hcp Ta (P63/mmc) by EAM (force field) (remark: doubtful: it relaxed to a cell whose proportions differ from the given one's by over 8%) -> E − E_bcc 228.3 meV per atom